First-principles data

Q: What does r2SCAN+rVV10//rev-vdW-DF2 give for gaseous VC12H28O4 in the saturated vapor over solid V2(OiPr)8 (molecular crystal in the P-1 structure, primitive cell of 1 formula unit) (remark: the same calculation in rev-vdW-DF2 missed its lab check on differences between like compounds; melting and decomposition are ignored)?
A: The mole fraction (at the temperature where the vapor pressure is 1 Torr) is 1.

Q: What does LAK on r2SCAN geometries give for an O atom (bonded to 2 In and 1 Ga at 1.79 to 2.17 Å) in amorphous indium gallium oxide with an atomic In:Ga ratio of 1:1 (pristine, quenched model 7) (remark: such values missed their lab check; a learned potential made the glass)?
A: The quadrupole coupling C_Q of ¹⁷O is 4.99 MHz.

Task: estimate the HISS result for a Si dangling bond (backed by three Si, a model of the Pb1 centre) with added S near the interface of Si4O5N2 on Si(001) (1.1 Å into the Si from interface 2) (remark: one site in one model; a lower structure may be missing; the passivant also bonds to other atoms; the same calculation in HSE06 missed its lab check).
Answer: transition level above valence band of Si (+1/0) 0.74 eV and transition level above valence band of Si (0/-1) 1.05 eV

Task: estimate the r2SCAN+rVV10 result for a short-circuited Mo(110)/wurtzite Al0.67Sc0.33N(0001)/Mo(110) capacitor (8 cation planes thick, ordered alloy with zigzag chains of the rarer cation, bcc Mo strained to fit the film, single domain, with Ga in place of all the outermost cations at its top interface) (remark: not checked against measurements; an interface reacted; such voltages were far off in lab checks, mostly with the wrong sign).
Answer: built-in voltage (top electron barrier minus bottom, at zero displacement field) 0.14 V